According to DFT-PBEsol, Nb₂Ni (I4/mcm, tetragonal) has a DOS near E_F (about ±0.4 eV) of 1.057 states/eV per atom, a G_Hill of 65.41 GPa, a modulus of elasticity (Hill average) of 177.6 GPa, a C11 of 297.4 GPa, a C12 of 180.9 GPa and a C13 of 145.9 GPa. At the PET-OMAD-S (machine-learned potential) level, Sc₃CuIn₂Al₃ (P6̄2m, hexagonal) shows an E_f of -0.45 eV per atom. According to r2SCAN+rVV10, RhNiSb (P4/nmm, tetragonal) has an E_f of -0.30 eV per atom. According to PET-MAD-S 1.6 (machine-learned potential), Mg₂AgZnHg₂ (C2/m, monoclinic) has a compression modulus of 66 GPa.